{"formula": "a-InGaZnO (In:Ga:Zn = 2:3:1)", "case": "O atom (bonded to 2 In and 1 Ga; 2.46 Å from the defect) at an O vacancy holding one H (charge -1; as H on metal; the missing O was bonded to 3 In and 1 Ga; nearest metals Ga at 2.0 Å, In at 2.3 Å, In at 2.3 Å, In at 2.4 Å and Ga at 2.8 Å)", "xc": "LAK on r2SCAN geometries", "remark": "such values missed their lab check; a learned potential made the glass; it may ionize in a larger cell; metals trap two of the electrons, and in HSE06 such forms are almost never as stable as charge +1; includes a lasting rearrangement of the glass; the sign means little, as η is near 1", "¹⁷O NMR quadrupolar coupling parameter C_Q [MHz]": 2.00}
{"formula": "amorphous In-Ga oxide (In:Ga = 1:5)", "case": "O atom (bonded to 1 In and 2 Ga; 3.43 Å from the defect) at an O vacancy holding one H (charge -1; as H on metal; the missing O was bonded to 1 In and 2 Ga; nearest metals Ga at 1.6 Å, Ga at 2.0 Å, In at 2.2 Å, Ga at 3.3 Å and Ga at 3.3 Å)", "xc": "r2SCAN", "remark": "such values missed their lab check; a learned potential made the glass; metals trap two of the electrons, and in HSE06 such forms are almost never as stable as charge +1", "¹⁷O NMR quadrupolar coupling parameter C_Q [MHz]": 3.38, "quadrupolar asymmetry": 0.50}
{"formula": "amorphous indium-gallium oxide (2:1 In:Ga)", "case": "O atom (bonded to 2 In and 1 Ga; to 3 In and 1 Ga without the defect; 2.80 Å from the defect) at an O vacancy (charge +2; the missing O was bonded to 1 In and 2 Ga; nearest metals Ga at 2.6 Å, In at 2.7 Å, In at 2.9 Å, Ga at 2.9 Å and Ga at 3.5 Å)", "xc": "LAK on r2SCAN geometries", "remark": "such values missed their lab check; a learned potential made the glass; includes a lasting rearrangement of the glass", "¹⁷O NMR quadrupolar coupling parameter C_Q [MHz]": 4.62}
{"formula": "non-crystalline Ga2O3", "case": "O atom (bonded to 3 Ga; 2.57 Å from the defect) at an O vacancy (charge 0; the missing O was bonded to 3 Ga; nearest metals Ga at 2.1 Å, Ga at 2.1 Å, Ga at 2.3 Å, Ga at 3.0 Å and Ga at 3.2 Å)", "xc": "HSE06 on r2SCAN geometries", "remark": "such values missed their lab check; a learned potential made the glass", "¹⁷O NMR quadrupolar coupling parameter C_Q [MHz]": 7.30}
{"formula": "amorphous Ga-Zn oxide (Ga:Zn = 1:2)", "case": "O atom (bonded to 1 Ga and 3 Zn; 3.82 Å from the defect) at an O vacancy (charge +2; the missing O was bonded to 1 Ga and 3 Zn; nearest metals Zn at 2.3 Å, Zn at 2.4 Å, Zn at 2.7 Å, Ga at 3.0 Å and Ga at 3.5 Å)", "xc": "HSE06 on r2SCAN geometries", "remark": "such values missed their lab check; a learned potential made the glass", "¹⁷O NMR quadrupolar coupling parameter C_Q [MHz]": -2.19}
{"formula": "amorphous indium-zinc oxide (2:1 In:Zn)", "case": "O atom (bonded to 4 In; 3.65 Å from the defect) at an O vacancy holding one H (charge +1; as H on metal; the missing O was bonded to 1 In and 2 Zn; nearest metals Zn at 1.9 Å, In at 1.9 Å, Zn at 2.4 Å, In at 3.4 Å and In at 3.5 Å)", "xc": "r2SCAN", "remark": "such values missed their lab check; a learned potential made the glass", "¹⁷O NMR quadrupolar coupling parameter C_Q [MHz]": 2.19, "quadrupolar asymmetry": 0.52}
{"formula": "a-InGaZnO (In:Ga:Zn = 1:4:1)", "case": "O atom (bonded to 3 Ga at 1.84 to 1.95 Å), quenched, defect-free, sample ID 5", "xc": "r2SCAN with semicore states", "remark": "such values missed their lab check; a learned potential made the glass", "¹⁷O NMR quadrupolar coupling parameter C_Q [MHz]": 5.86}
{"formula": "amorphous indium-zinc oxide (1:2 In:Zn)", "case": "O atom (bonded to 2 In and 2 Zn; 2.83 Å from the defect) at interstitial H (charge -1; as a hydroxyl; nearest metals In at 2.5 Å, In at 2.6 Å, In at 2.8 Å, In at 2.9 Å and In at 3.3 Å)", "xc": "HSE06 on r2SCAN geometries", "remark": "such values missed their lab check; a learned potential made the glass; metals trap two of the electrons, and in HSE06 such forms are almost never as stable as charge +1; includes a lasting rearrangement of the glass", "¹⁷O NMR quadrupolar coupling parameter C_Q [MHz]": -1.09}
{"formula": "amorphous gallium-zinc oxide (2:1 Ga:Zn)", "case": "O atom (bonded to 2 Ga and 1 Zn at 1.85 to 1.98 Å), quenched, defect-free, sample ID 8", "xc": "LAK on r2SCAN geometries", "remark": "such values missed their lab check; a learned potential made the glass", "¹⁷O NMR quadrupolar coupling parameter C_Q [MHz]": 3.90}
{"formula": "amorphous indium-zinc oxide (1:5 In:Zn)", "case": "O atom (bonded to 4 Zn; 2.81 Å from the defect) at an O vacancy (charge +2; the missing O was bonded to 4 Zn; nearest metals Zn at 1.9 Å, Zn at 2.0 Å, Zn at 2.1 Å, Zn at 2.9 Å and Zn at 3.3 Å)", "xc": "HSE06 on r2SCAN geometries", "remark": "such values missed their lab check; a learned potential made the glass", "¹⁷O NMR quadrupolar coupling parameter C_Q [MHz]": 2.64}
{"formula": "amorphous indium-zinc oxide (1:1 In:Zn)", "case": "O atom (bonded to 2 In and 2 Zn; 3.52 Å from the defect) at an O vacancy holding two H (charge 0; as two H on metals; the missing O was bonded to 3 In and 1 Zn; nearest metals Zn at 1.9 Å, In at 2.1 Å, In at 2.2 Å, In at 2.8 Å and In at 3.0 Å)", "xc": "r2SCAN", "remark": "such values missed their lab check; a learned potential made the glass", "¹⁷O NMR quadrupolar coupling parameter C_Q [MHz]": 2.65, "quadrupolar asymmetry": 0.76}
{"formula": "melt-quenched amorphous InGaZnO4 (quench rate 270 K/ps)", "case": "O atom (bonded to 2 Ga and 1 Zn; 3.03 Å from the defect) at interstitial H (charge -1; as a hydroxyl; nearest metals Zn at 2.3 Å, Zn at 2.4 Å, In at 3.0 Å, Ga at 3.0 Å and In at 3.0 Å)", "xc": "LAK on r2SCAN geometries", "remark": "such values missed their lab check; a learned potential made the glass; metals trap two of the electrons, and in HSE06 such forms are almost never as stable as charge +1", "¹⁷O NMR quadrupolar coupling parameter C_Q [MHz]": 4.43}
{"formula": "amorphous In-Ga oxide (In:Ga = 1:2)", "case": "O atom (bonded to 1 In and 2 Ga; 3.31 Å from the defect) at an O vacancy holding two H (charge +2; as one H on metal and a hydroxyl; the missing O was bonded to 3 Ga; nearest metals Ga at 1.8 Å, Ga at 2.3 Å, Ga at 2.7 Å, Ga at 3.0 Å and Ga at 3.0 Å)", "xc": "LAK on r2SCAN geometries", "remark": "such values missed their lab check; a learned potential made the glass", "¹⁷O NMR quadrupolar coupling parameter C_Q [MHz]": 4.42}
{"formula": "amorphous Ga-Zn oxide (Ga:Zn = 5:1)", "case": "O atom (bonded to 3 Ga at 1.85 to 1.95 Å), defect-free, quenched sample 3", "xc": "r2SCAN with semicore states", "remark": "such values missed their lab check; a learned potential made the glass", "¹⁷O NMR quadrupolar coupling parameter C_Q [MHz]": 4.95}
{"formula": "amorphous In-Zn oxide (In:Zn = 5:1)", "case": "O atom (bonded to 3 In; 3.89 Å from the defect) at interstitial H (charge -1; as a hydroxyl; nearest metals Zn at 2.4 Å, In at 2.6 Å, In at 2.9 Å, In at 3.0 Å and In at 3.0 Å)", "xc": "r2SCAN", "remark": "such values missed their lab check; a learned potential made the glass; the structure isn't a minimum in HSE06; it may ionize in a larger cell; metals trap two of the electrons, and in HSE06 such forms are almost never as stable as charge +1; includes a lasting rearrangement of the glass", "¹⁷O NMR quadrupolar coupling parameter C_Q [MHz]": 4.80, "quadrupolar asymmetry": 0.54}
{"formula": "amorphous In-Ga-Zn oxide (In:Ga:Zn = 3:2:1)", "case": "O atom (bonded to 3 In and 1 Zn at 2.01 to 2.29 Å), defect-free, quenched sample 6", "xc": "LAK on r2SCAN geometries", "remark": "such values missed their lab check; a learned potential made the glass", "¹⁷O NMR quadrupolar coupling parameter C_Q [MHz]": 1.34}